r2SCAN run on fluorinated monoclinic ZrO2(001), with 7.5 bridging F per nm², recoil ejection of ZrF from the surface, kick along the outward normal to the group ZrF as a whole with ligands that it shared with its neighbours, which has 4 Zr-O, 1 Zr-F and 1 F-Zr bonds to the surface and whose Zr lies 1.14 Å below the highest atom, 1.07 nm² cell at 0 K finished: mean length of its Zr-O bonds to the surface before the kick = 2.07 Å, Zr–F internuclear separation for the bond holding it to the surface before the recoil is applied = 2.14 Å, F–Zr internuclear separation for the bond holding it to the surface before the recoil is applied = 2.14 Å, Zr–F distance inside the group before the recoil kick = 2.11 Å, total Bader charge of the group before recoil = 1.91 e, pre-kick Bader charge of the kicked Zr = 2.66 e